First-principles data

HSE06 + transition-state theory with a kT/h prefactor gives oxygen vacancy near the SiO2/Si(110) interface (2.6 Å into the amorphous SiO2 from interface 1, total charge 0, reaction: Si-Si + H2 → Si-H + H-Si) (remark: one path at one site in one model; may include a change elsewhere in the stack; not checked against measurements) a log10(k_forward [s⁻¹]), ZPE included, at 125 °C of -14.7, a log10(k_forward [s⁻¹]), ZPE included, at 400 °C of -3.2, a zero-point-corrected log10 of the reverse reaction rate in s⁻¹ at 125 °C of -23.2 and a zero-point-corrected log10 of the reverse reaction rate in s⁻¹ at 400 °C of -8.2.
HISS + transition-state theory with a kT/h prefactor predicts that a regular O atom near the interface of SiO2 on 4H-SiC(1-100) (1.1 Å into the amorphous SiO2 from interface 1, total charge +1, reaction: H in a bond of the channel → H on the interface's O) (remark: one path at one site in one model; not checked against measurements) has a log10(k_forward [s⁻¹]), ZPE included, at 125 °C of -2.8, a log10(k_forward [s⁻¹]), ZPE included, at 400 °C of 3.8, a zero-point-corrected log10 of the reverse reaction rate in s⁻¹ at 125 °C of -12.9 and a zero-point-corrected log10 of the reverse reaction rate in s⁻¹ at 400 °C of -2.1.
r²SCAN+rVV10 + transition-state theory with a kT/h prefactor predicts that a Si dangling bond with three Si back-bonds near the SiO2/Si0.75Ge0.25(001) interface, the Si0.75Ge0.25 strained to Si (0.8 Å into the Si0.75Ge0.25 from interface 2, total charge 0, reaction: Si-H + NH3 → Si-NH2 + H2) (remark: one path at one site in one model; not checked against measurements) has a log10(k_forward [s⁻¹]), ZPE included, at 125 °C of 2.0, a log10(k_forward [s⁻¹]), ZPE included, at 400 °C of 6.7, a zero-point-corrected log10 of the reverse reaction rate in s⁻¹ at 125 °C of 1.1 and a zero-point-corrected log10 of the reverse reaction rate in s⁻¹ at 400 °C of 6.2.
r²SCAN+rVV10 + transition-state theory with a kT/h prefactor gives a dangling bond on a Ga atom back-bonded to two As and one O, near the interface between Al2O3 and In0.5Ga0.5As(001) terminated by cations (0.5 Å into the In0.5Ga0.5As from interface 2, the lower cation-terminated (001) face of In0.5Ga0.5As against Al2O3, total charge 0, reaction: Ga• + H2S → Ga-SH + H) (remark: one path at one site in one model; the released atom ends up bonded, not free; not checked against measurements) a log10(k_forward [s⁻¹]), ZPE included, at 125 °C of 3.6 and a log10(k_forward [s⁻¹]), ZPE included, at 400 °C of 7.6.
r²SCAN + transition-state theory with a kT/h prefactor predicts that a Ge dangling bond (backed by two Si and one Ge) near the interface of SiO2 on relaxed Si0.5Ge0.5(001) (0.5 Å into the Si0.5Ge0.5 from interface 2, total charge +1, reaction: Ge-H + H in a bond of the channel → bare Ge + H2) (remark: one path at one site in one model; the reactants have a lower arrangement; the same calculation in HSE06 missed its lab check) has a log10(k_forward [s⁻¹]), ZPE included, at 125 °C of 2.0 and a log10(k_forward [s⁻¹]), ZPE included, at 400 °C of 6.7.